compound  symmetry  measured  functional  result
BiSrBaSbO$_6$  No. 146  -  r2SCAN  electrons per atom (filled shells, Ba 5p) 5.9; band centre from the valence band top (filled shells, Ba 5p) -11.37 eV; electrons per atom (filled shells, Bi 6s) 1.8; band centre from the valence band top (filled shells, Bi 6s) -8.15 eV; electrons per atom (filled shells, Bi 6p) 1.3; band centre from the valence band top (filled shells, Bi 6p) -4.49 eV
potassium disilicate  No. 9  formation enthalpy -2508.7 kJ/mol (monoclinic, 298 K)  r2SCAN  energy of formation -2.73 eV per atom